Formula, Space group, System, Functional, Remark, Result
BiOsBa2O6, #148, -0.75% axial strain in the [1-100] direction, HSE, "not the ground state; doubtful: the cells may differ in a second way, such as a distortion that only some of them made, so their differences needn't come from the stated change", calculated band gap Eg 2.17 eV
Mg3CaTe4, #215, -, evGW0@r2SCAN, -, calculated band gap Eg 3.93 eV
NiNb, #123, -, SOGGA11, -, electronic DOS in a window of about ±0.2 eV centered on the Fermi energy 0.919 states/eV per atom; mean magnitude of the group velocity on the Fermi surface 4.306 10⁵ m/s; C11 269.5 GPa; C12 109.7 GPa; C13 116.9 GPa; C33 250.1 GPa
CsLiS, P-6m2, -, HSE12, -, calculated band gap Eg 3.78 eV
TiSi3C4, #25, ε_biax = +1% in the (001) plane, GGA-PBEsol, without LO-TO splitting, maximum zone-center phonon frequency (no LO-TO splitting) 821 cm-1
AuRbCsF6, #8, "+3% biaxial strain in (010), no Poisson relaxation", GGA-PBEsol, without LO-TO splitting, maximum zone-center phonon frequency (no LO-TO splitting) 566 cm-1
Hf4InPC2, P-6m2, -, HSE, -, volume per atom 16.4 Å³/atom
TaBa2NO3, #63, -, SevenNet-0 (machine-learned potential), -, bulk modulus B0 88 GPa